DFT results

With optB88-vdW, we obtain for a 2D sheet of 2H-tungsten ditelluride (No. 194) (3 layers) an electron affinity χ of 3.9 eV.
With r2SCAN+D3(BJ), we obtain for a 2D sheet of MoSTe (No. 160) (1 layer) (remark: doubtful) an electron affinity χ of 4.9 eV.
Calculations on a 2D sheet of HfSSe (No. 156) (2 layers) with PBE+D3(BJ) yield an electron affinity χ of 5.1 eV.
With DFT-LDA, we obtain for a 2D sheet of Mo₃S₄Se₂ (No. 8) (2 layers) (remark: doubtful) an electron affinity χ of 4.9 eV.
Calculations on the (112̄0) surface of CuPt-ordered GaAs₀.₅Sb₀.₅ (No. 160) (4.2 Å film) with DFT (PBEsol) yield an electron affinity χ of 3.8 eV.
Calculations on the (11-20) surface of MgZn3O4 (P3m1) (4.9 Å film) with PBE+D3 yield an electron affinity χ of 4.0 eV.
With PBE+D3, we obtain for the (112̄0) surface of ordered Ge₀.₇₅Si₀.₂₅ (No. 160) (5.9 Å film, hydrogen-capped) an electron affinity χ of 2.9 eV.
Calculations on the (010) surface of ordered Hf₀.₅Ti₀.₅O₂ (No. 18) (10.1 Å film) with r2SCAN meta-GGA yield an electron affinity χ of 3.8 eV.
Calculations on a 2D sheet of GeSb₂S₂Te₂ (No. 160) (1 layer) with rev-vdW-DF2 (remark: doubtful) yield an electron affinity χ of 5.2 eV.
With DFT-LDA, we obtain for the (0001) surface of phenacite-type germanium nitride (6.2 Å film) an electron affinity χ of 5.3 eV.
Calculations on the (112̄0) surface of lithium silver fluoride (LiAgF₂) (No. 194) (4.4 Å film) with DFT (PBEsol) yield an electron affinity χ of 4.2 eV.
Calculations on a film, in (110) orientation, of boron nitride (BN) (about 8 Å thick) with DFT (PBEsol) yield an electron affinity χ of 4.3 eV.
Calculations on the (010) surface of indium gallium arsenide (InGa₂As₃) (No. 44) (18.7 Å film) with HSE03 yield an electron affinity χ of 4.0 eV.
Calculations on the (112̄0) surface of ordered Cd₀.₅Zn₀.₅S (No. 156) (5.9 Å film) with HSE06@PBE yield an electron affinity χ of 3.6 eV.
With PW91, we obtain for the (010) surface of ordered MgS₀.₅Te₀.₅ (No. 8) (6.5 Å film) an electron affinity χ of 3.3 eV.
Calculations on the (11-20) surface of CdZnO2 (P3m1) (6.9 Å film) with PBE+D3(BJ) yield an electron affinity χ of 4.9 eV.
Calculations on the (101̄0) surface of wurtzite zinc sulfide (No. 186) (6.7 Å film) with WC yield an electron affinity χ of 3.8 eV. As measured, ZnS (phase not stated) has an electron affinity of 3.9 eV (300 K).
Calculations on a 2D sheet of hafnium zirconium selenide (HfZr₂Se₆) (No. 148) (3 layers) with DFT (PBE) yield an electron affinity χ of 5.2 eV.
With HSE06@PBE, we obtain for the (001) surface of Pb2P2S7 (C2) (7.3 Å film) an electron affinity χ of 3.5 eV.
With r2SCAN+rVV10, we obtain for the (001) surface of B1 aluminum nitride (6.1 Å film) an electron affinity χ of 1.4 eV. When AlN (P63mc) is measured, the electron affinity is 1.9 eV.
Calculations on a 2D sheet of GePtS₂Se₂ (No. 10) (1 layer) with HSEsol yield an electron affinity χ of 4.8 eV.
With r2SCAN meta-GGA, we obtain for the (001) surface of lithium hydride (LiH) (No. 225) (22.1 Å film) an electron affinity χ of 1.4 eV.
Calculations on a sheet of Bi2Sb2SeTe5 (C2/m) (2 layers) with rev-vdW-DF2 yield an electron affinity χ of 4.8 eV.
Calculations on the (11-20) surface of B2NP (R3m) (7.2 Å film) with DFT-LDA yield an electron affinity χ of 5.1 eV.
Calculations on the (110) surface of zinc-blende Si₀.₅Ge₀.₅ (No. 216) (11.9 Å film, hydrogen-capped) with HSE06 hybrid DFT yield an electron affinity χ of 3.2 eV.
Calculations on the (112̄0) surface of ordered PbTe₀.₅S₀.₅ (No. 166) (4.4 Å film) with DFT (PBEsol) yield an electron affinity χ of 3.4 eV.
With r2SCAN meta-GGA, we obtain for the (111) surface of cubic SrF2 (Fm-3m) (9.9 Å film) an electron affinity χ of 0.9 eV.
With r2SCAN+D3(BJ), we obtain for a 2D sheet of 2H-tin disulfide (4 layers) an electron affinity χ of 5.1 eV. In the lab, SnS2 (P-3m1) shows an electron affinity of 4.24 eV.
With DFT-LDA, we obtain for a sheet of Cd3HgCl5Br3 (Cm) (2 layers) (remark: doubtful) an electron affinity χ of 5.2 eV.
Calculations on a 2D sheet of magnesium tin oxide (MgSn₃O₄) with DFT (PBE) (remark: doubtful) yield an electron affinity χ of 2.7 eV.
Calculations on a 2D sheet of SnGeTeSe with PBE+rVV10L (remark: doubtful) yield an electron affinity χ of 3.7 eV.
Calculations on the (100) surface of Sr2GaTaO6 (I4/m) (11.1 Å film) with HSE03 yield an electron affinity χ of 2.2 eV.